Simulation summary

crystal	space group	theory	mean linear thermal expansion coefficient at room temperature from r2SCAN [ppm/°C]	mean linear CTE (300–1000 K, r2SCAN) [ppm/°C]	average Grüneisen parameter at room temperature (r2SCAN)	r2SCAN thermal pressure coefficient at room temperature [MPa/K]
Nd4TaNb3O16	P2, monoclinic	r²SCAN, quasi-harmonic to first order	13.0	14.1	1.93	4.57
WReAl	P4/nmm, tetragonal	r²SCAN, quasi-harmonic to first order	5.5	5.9	1.68	4.26
Fe5Co4Si3	P3m1, trigonal	r²SCAN, quasi-harmonic to first order	9.3	10.5	1.86	6.28
Eu3ErGa2	Pmc2_1, orthorhombic	r²SCAN, quasi-harmonic to first order	14.6	14.8	0.86	1.24